Calculated properties

r²SCAN gives Cu2HgSiS4 (Pmn21) a hole Fröhlich coupling constant of 1.1 and an electron polaron coupling constant α of 0.52.